{"formula": "Mg(BF4)2", "sg": "C2/m", "xc": "r2SCAN+rVV10", "remark": "without LO-TO splitting", "maximum zone-center phonon frequency (no LO-TO splitting) [cm-1]": 1230}
{"formula": "Ca6FeN5", "sg": "P63/mcm", "xc": "DFT (r2SCAN)", "remark": "without LO-TO splitting", "maximum zone-center phonon frequency (no LO-TO splitting) [cm-1]": 707}
{"formula": "Ag2ZnSiO4", "sg": "Pc", "xc": "DFT (r2SCAN)", "remark": "without LO-TO splitting", "maximum zone-center phonon frequency (no LO-TO splitting) [cm-1]": 929}
{"formula": "Ba2Sc2O5", "sg": "Ima2", "xc": "DFT (r2SCAN)", "remark": "without LO-TO splitting", "maximum zone-center phonon frequency (no LO-TO splitting) [cm-1]": 720}
{"formula": "ScFeGe", "sg": "P-62m", "xc": "DFT (r2SCAN)", "remark": "without LO-TO splitting", "maximum zone-center phonon frequency (no LO-TO splitting) [cm-1]": 296}
{"formula": "MnCo6Al5", "sg": "Cmmm", "xc": "DFT (r2SCAN)", "remark": "without LO-TO splitting", "maximum zone-center phonon frequency (no LO-TO splitting) [cm-1]": 410}
{"formula": "KGe2V3O9", "sg": "P63/mmc", "xc": "r2SCAN+U", "remark": "without LO-TO splitting", "maximum zone-center phonon frequency (no LO-TO splitting) [cm-1]": 1019}
{"formula": "Cs2P2S6", "sg": "Immm", "xc": "r2SCAN+rVV10", "remark": "without LO-TO splitting", "maximum zone-center phonon frequency (no LO-TO splitting) [cm-1]": 663}
{"formula": "Nb2O2(Se2O5)(SeO3)2", "sg": "Pc", "xc": "DFT (r2SCAN)", "remark": "without LO-TO splitting", "maximum zone-center phonon frequency (no LO-TO splitting) [cm-1]": 974}
{"formula": "AuAlSe2", "sg": "Ibam", "xc": "r2SCAN+rVV10", "remark": "without LO-TO splitting", "maximum zone-center phonon frequency (no LO-TO splitting) [cm-1]": 426}
{"formula": "La2YSbO7", "sg": "Imma", "xc": "DFT (r2SCAN)", "remark": "without LO-TO splitting", "maximum zone-center phonon frequency (no LO-TO splitting) [cm-1]": 739}
{"formula": "Ba3IrO7", "sg": "P4/mbm", "xc": "DFT (r2SCAN)", "remark": "has imaginary modes; without LO-TO splitting", "maximum zone-center phonon frequency (no LO-TO splitting) [cm-1]": 733}
{"formula": "HoBi2O4Cl", "sg": "P4/mmm", "xc": "DFT (r2SCAN)", "remark": "without LO-TO splitting", "maximum zone-center phonon frequency (no LO-TO splitting) [cm-1]": 556}
{"formula": "Ba5OSe4", "sg": "I4", "xc": "r2SCAN+rVV10", "remark": "without LO-TO splitting", "maximum zone-center phonon frequency (no LO-TO splitting) [cm-1]": 267}
{"formula": "C2H8NNaO6P2", "sg": "P-1", "xc": "r2SCAN+rVV10", "remark": "without LO-TO splitting", "maximum zone-center phonon frequency (no LO-TO splitting) [cm-1]": 3256}
{"formula": "Sc2Se3", "sg": "P21/m", "xc": "r2SCAN+rVV10", "remark": "without LO-TO splitting", "maximum zone-center phonon frequency (no LO-TO splitting) [cm-1]": 314}
{"formula": "Ba3RuO6", "sg": "C2/m", "xc": "DFT (r2SCAN)", "remark": "has imaginary modes; without LO-TO splitting", "maximum zone-center phonon frequency (no LO-TO splitting) [cm-1]": 704}
{"formula": "Ca4VF10", "sg": "C2/m", "xc": "r2SCAN+U", "remark": "without LO-TO splitting", "maximum zone-center phonon frequency (no LO-TO splitting) [cm-1]": 464}
{"formula": "La2ScSbO7", "sg": "Imma", "xc": "DFT (r2SCAN)", "remark": "without LO-TO splitting", "maximum zone-center phonon frequency (no LO-TO splitting) [cm-1]": 732}
{"formula": "KLi2(OH)3", "sg": "P21/m", "xc": "r2SCAN+rVV10", "remark": "without LO-TO splitting", "maximum zone-center phonon frequency (no LO-TO splitting) [cm-1]": 3737}
{"formula": "Pt12Si5", "sg": "I4/m", "xc": "DFT (r2SCAN)", "remark": "has imaginary modes; without LO-TO splitting", "maximum zone-center phonon frequency (no LO-TO splitting) [cm-1]": 418}
{"formula": "RbDyO2", "sg": "R-3m", "xc": "DFT (r2SCAN)", "remark": "without LO-TO splitting", "maximum zone-center phonon frequency (no LO-TO splitting) [cm-1]": 482}
{"formula": "GaGeSb", "sg": "P-3m1", "xc": "r2SCAN+rVV10", "remark": "without LO-TO splitting", "maximum zone-center phonon frequency (no LO-TO splitting) [cm-1]": 253}
{"formula": "Sr2Ni(SeO3)3", "sg": "P-1", "xc": "r2SCAN+U", "remark": "without LO-TO splitting", "maximum zone-center phonon frequency (no LO-TO splitting) [cm-1]": 845}